A surface Si atom (bonded to 3 O, and to O of the adsorbate; 1.5 Å below the adsorbate-free surface's top heavy atom) beside reacted hexafluoroacetylacetone (enol) (split into C5HF6O2 (on Si) and H (on O)) on surface of dried amorphous SiO$_{2}$, with exposed Si atoms under strain and 1.4 free OH per square nanometre (surface coverage 0.69 nm⁻²) was studied in r²SCAN ΔSCF on r²SCAN+rVV10 geometries (remark: its lab check passed, but had no case like this; one small patch, and a learned potential made the glass; the surface is metastable, as it has a lower form; other products may be lower), where its silicon 2p3/2 ionisation energy referred to the adsorbate-free surface's vacuum level after calibration against a single measured line equals 109.24 eV, its ΔBE(Si 2p3/2) vs. the substrate peak equals 0.43 eV, its Si 2p3/2 BE shift from the substrate line (initial-state part only) equals 0.44 eV and its final-state component of the Si 2p3/2 CLS (referenced to the substrate line) equals -0.01 eV.

Within r²SCAN+rVV10, an isolated slab with 5 metal-atom layers built from bulk P42/nmc ZrO$_{2}$ in the (101) orientation (indexing cell 3.6 × 3.6 × 5.2 Å, biaxial strain: -3%, adsorbates: none) (remark: not checked against measurements; the k-mesh can miss a band edge) is found to have an ionisation potential averaged over the two faces of 7.46 eV, an average electron affinity (EA) of the top and bottom surfaces of 3.09 eV and a calculated band-gap energy (counting any surface states) of 4.35 eV.

Within ωB97X-D3(BJ), gaseous Rh(acac)(C4H6)⁺ (doublet, cation of: (acetylacetonato)(butadiene)rhodium) is found to have a distance between the central Rh atom and a coordinating O atom of 1.981 Å, a minimum Rh–C distance between central atom and ligand of 2.165 Å, a center-to-ligand d$_{max}$(Rh–C) of 2.209 Å, a C4H6-Rh-O angle of 134 degrees and a θ_O-Rh-O of 93 °.

Within transition-state theory on HSE06-D3(BJ)//r²SCAN+rVV10, the reaction Si3H8(g) → Si2H5* + SiH3* (dissociative adsorption) at the two atoms of one dimer (bare Si and bare Si) on H-terminated Si(001)-(2×1) except at the reaction site (lateral cell area of 2.36 nm²) (remark: r2SCAN+rVV10 missed its lab check on barriers; a lower path may exist) is found to have a log10 of the surface reaction rate constant in s⁻¹, starting from the adsorbed state, at 800 °C of 9.9 and a log10 of the surface reaction rate constant in s⁻¹, starting from the adsorbed state, at 1000 °C of 10.4.

the hcp Ru (21$\bar{3}$1) twin grain boundary with C solute atoms (interstitial, 1.07 solute atoms/nm²) was studied in PBEsol + Landauer transport (remark: the same calculation in r2SCAN missed its lab check on pure metals' clean boundaries; may not be converged), where its ΔRA relative to the clean boundary equals -0.041 fΩ m², its specific resistance equals 0.726 fΩ m², its 1 − T̄ (T̄ = mean electron transmission probability) equals 52.3 % and its conductance per area from the Landauer formula equals 0.7207 ×10¹⁵ S/m².

Within HSE06, t-HfO$_{2}$ (space group P42/nmc) with 12.5% Si placed in adjacent cation planes in turn, the planes perpendicular to c of the polar phase (Hf$_{28}$Si$_{4}$O$_{64}$ supercell, zero stress) (remark: not checked against measurements; the tetragonal cell is distorted, and is tetragonal only on average) is found to have a calculated band-gap energy (counting any defect levels) of 6.26 eV.

The reaction AlHMe2 → C2H6Al* + H* (by C-H scission, on the surface's metal atoms; AlHMe2 = hydridodimethylaluminium) on pristine (100) surface of TiN (1.16 nm² periodic slab, gas held at 10 Pa) was studied in transition-state theory on optB88-vdW//r²SCAN+rVV10 (remark: r2SCAN+rVV10 missed its lab check on sticking probabilities; assumes that the H is carried off), where its log10 of the net turnover frequency in s⁻¹ at 150 °C, neglecting competing reactions equals -7.8, its log10 of the net turnover frequency in s⁻¹ at 250 °C, neglecting competing reactions equals -3.9, its log10 of the net turnover frequency in s⁻¹ at 350 °C, neglecting competing reactions equals -1.3 and its log10 of the net turnover frequency in s⁻¹ at 450 °C, neglecting competing reactions equals 0.5.

Within ωB97M-V//ωB97X-D3(BJ), the unimolecular decomposition YOF⁻ → O + YF⁻ in vacuum (remark: not checked against measurements) is found to have a reaction energy for dissociation at 0 K of 7.04 eV.

The $\mathrm{O_{i}}$ defect in wurtzite gallium nitride (charge -1, spin 1/2, about Cs symmetry, nucleus: Ga with 4 N at 1.83 to 1.97 Å, 1.83 Å from the atom with the most spin) was studied in HSE06 (remark: this charge is never the stable one; the isotropic part lacks core polarization), where its Fermi contact term for ⁶⁹Ga equals -91.3 MHz and its anisotropic part (A∥ − a$_{iso}$)/2 of the ⁶⁹Ga hyperfine interaction equals 3.76 MHz.

Within optB88-vdW//rev-vdW-DF2, the surface reaction Ti(CH$_{3}$)Cl$_{3}$(a) → TiCl$_{3}$(a) + CH$_{3}$(a) over Al-terminated TiAl(110) (γ phase) (remark: the same calculation in rev-vdW-DF2 missed its lab check) is found to have a forward activation barrier from the adsorbed reactant of 0.71 eV and an E$_{TS}$ relative to the gas-phase reactant of -1.67 eV.

gaseous SiMe3(NHMe) (name: trimethyl(methylamino)silane) was studied in binary-encounter-Bethe (BEB) theory on Hartree-Fock orbitals with an ωB97M-V threshold (remark: not checked against measurements), where its Maxwellian electron-impact ionization rate coefficient at T$_{e}$ = 2 eV equals 4.1e-16 m³/s, its Maxwellian electron-impact ionization rate coefficient at T$_{e}$ = 3 eV equals 3.2e-15 m³/s, its Maxwellian electron-impact ionization rate coefficient at T$_{e}$ = 5 eV equals 2.1e-14 m³/s and its Maxwellian electron-impact ionization rate coefficient at T$_{e}$ = 10 eV equals 1.1e-13 m³/s.

Within ωB97M-V/C-PCM//B3LYP-D4, HF/H$_{3}$O⁺-mediated cleavage of the Zr–N bond in aqueous solution (oxidised zirconium nitride surface modelled as a Zr(OH)$_{3}$-NHZr(OH)$_{3}$ cluster) (extra explicit H2O: 3, etchant: 1 mol/L, preassociated, pathway: metal binds incoming ligand first) (remark: this method missed its lab check; includes the metal's uptake of water; the metal may hold too few waters; forms with a further bridge, which can be much lower, were left out) is found to have a complexation free energy at 25 °C (reactant complex minus separated reactants) of -223.7 kJ/mol, a ΔG$_{TS1}$ relative to the sum of the isolated reactants (Zr–F bond making, T = 25 °C) of -212.5 kJ/mol, a G(intermediate) − G(separated reactants) at 25 °C (bond intact, new non-aqua ligand on the metal) of -275.0 kJ/mol and a Gibbs free energy of the product complex relative to the separated reactants at 25 °C of -342.5 kJ/mol.

Within r²SCAN+rVV10, a slab model of the orthorhombic Pbcn Hf$_{0.5}$Zr$_{0.5}$O$_{2}$ (010) surface (free-standing, 6 cation layers) (Miller indices referred to a 4.9 × 5.7 × 5.2 Å cell, alternating Hf and Zr planes, 2 H$_{2}$O adsorbed per 26 Å² cell on each surface) (remark: not checked against measurements; it may have no barrier to the lower form; sensitive to the arrangement of H; only metastable) is found to have a magnitude of the vacuum potential step across the slab of 0.58 eV and a Δ(E$_{vac}$ − E$_{VBM}$) relative to the bare film (bulk VBM, mean of the two faces) of -1.30 eV.

Within HSE06 on r²SCAN geometries, an O atom (neighbours Zn at 1.90 Å (which has 3 O), In at 2.08 Å (5 O), In at 2.12 Å (6 O); 2.55 Å from the defect) at interstitial H (charge 0; as H on metal; nearest metals Zn at 1.7 Å, Zn at 2.0 Å, Ga at 2.7 Å, Zn at 2.9 Å and In at 3.2 Å) in InGaZnO$_{4}$ (amorphous) (remark: a learned potential made the glass; this form is never the stable one in HSE06) is found to have an atomic s spin population ρ$_{s}$ in the PAW sphere of 0.003 electrons and an on-site p spin magnetisation within the PAW radius of 0.092 electrons.

Within ωB97M-V//ωB97X-D3(BJ), the gas-phase dissociative electron attachment e⁻ + RuFCl → RuCl + F⁻ (remark: not checked against measurements) is found to have a reaction threshold energy from thermochemistry at 0 K of 1.39 eV.

Within r²SCAN+rVV10, SiI$_{4}$ on hydroxylated anatase TiO$_{2}$(001) with 4.7 terminal OH per nm² (adsorbed as the whole molecule, 0.78 per square nanometre) (remark: not checked against measurements; the real surface's reconstruction is left out) is found to have an E$_{ads}$ (negative for stable adsorption) of -0.68 eV.

AlMe3 adsorbed on hydroxylated monoclinic HfO2(-111), with 2.3 terminal OH and 2.3 bridging OH per nm² (adsorbed as the whole molecule, 0.76 per square nanometre) was studied in r²SCAN+rVV10, where its surface deformation energy equals 1.05 eV, its distortion energy of the adsorbate, E$_{dist}$,ads equals 2.32 eV, its interaction energy between the deformed adsorbate and the deformed surface equals -5.54 eV and its nonlocal correlation contribution to the adsorption energy (dispersion) equals -0.48 eV.

the fcc-Cu(111)/CsCl-structured RuAl(110) heterointerface (from bottom to top, 18:8 cell coincidence, strain no more than 1.3%, close-packed rows aligned) was studied in r2SCAN (remark: this method missed its lab check; an idealized interface; it has moments that may be an artifact), where its work of adhesion between lower copper and upper RuAl equals 3.15 J/m^2.

Within r²SCAN+rVV10, monoclinic (P21/c) ZrO$_{2}$ where Gd and Si occupy 12.5% and 6.25% of the cation sites and compensating vacancies occupy 3.12% of the O sites (fully relaxed, single Zr$_{26}$Gd$_{4}$Si$_{2}$O$_{62}$ SQS) is found to have a one third of the trace of the static dielectric tensor at fixed strain of 19.5, a lowest principal static dielectric constant at constant strain of 17.2, a second-largest principal static permittivity at constant strain of 19.4 and a greatest principal value of the static relative permittivity tensor at zero strain change of 21.9.

Al on La's site in hexagonal La2O3 (P-3m1) (net spin 1 μB at charge +1 and 0 μB at charge 0) was studied in HISS + one-dimensional multiphonon theory with HSE06 coupling (remark: the host also self-traps holes; from an extrapolated curve; such values missed their lab check badly, and real capture can be far faster), where its direct multiphonon-emission cross section for valence-band hole capture at 300 K, q = 0 equals 7.4e-15 cm².

the step NH$_{3}$* + Cl* → NH$_{2}$* + HCl* on Mo(110) with a preadsorbed Cl coverage of 5.3 nm⁻² (lateral cell area: 1.12 nm²) was studied in harmonic transition-state theory on RPBE//rev-vdW-DF2 (remark: the layer rearranges into a higher form than its reference, and a lower one may exist; a lower minimum lies just before the saddle), where its log10 of the forward rate constant in s⁻¹ at 200 °C, per site at unit coverages equals -1.5, its log10 of the forward rate constant in s⁻¹ at 300 °C, per site at unit coverages equals 1.0 and its log10 of the forward rate constant in s⁻¹ at 400 °C, per site at unit coverages equals 2.7.

The reaction HF(g) → F(surface) + 1/2 H2(g) on initially bare Si0.5Ge0.5(100), with buckled dimers (p(2×2)), after adsorbing 9.8 F per nm² (1.23 nm² cell) was studied in r²SCAN+rVV10 (remark: this method missed its lab check on metals; a rebuilt layer, which a real surface needn't reach; one random arrangement of the alloy), where its mean ΔE$_{rxn}$ from zero up to this coverage equals -1.71 eV.

gaseous c-C2H4O (name: ethylene oxide) was studied in ωB97M-V//ωB97X-D3(BJ) (remark: the ion is at best metastable), where its oxygen 2p content of the orbital containing the added electron in the rearranged negative ion equals 75 %, its carbon 2p content of the orbital containing the added electron in the rearranged negative ion equals 20 % and its root-mean-square radius of the orbital occupied by the excess electron in the rearranged anion equals 1.5 Å.

Within scalar-relativistic MP2, an isolated neutral Si–Zn atom pair (lowest electronic state obtained, classical binary collision, repulsive part of the potential only, energy in the centre-of-mass frame) (remark: not checked against measurements) is found to have a momentum-transfer cross section at 100 eV of 2.99 Å², a momentum-transfer cross section at 300 eV of 1.78 Å², a momentum-transfer cross section at 1000 eV of 0.900 Å² and a momentum-transfer cross section at 3000 eV of 0.417 Å².